Computed values

Crystal  Space group  Method  Result
intermetallic Fe2Pt3AuNi2  Pmm2  PBEsol  electronic density of states near the Fermi level (within about 0.2 eV) 0.982 states/eV per atom; spin polarization near the Fermi level -60.39 %; largest on-site spin moment 3.117 Bohr magnetons
CdZnO2 (cadmium zinc oxide)  R-3m  LDA  electronic density of states near the Fermi level (within about 0.2 eV) 0.013 states/eV per atom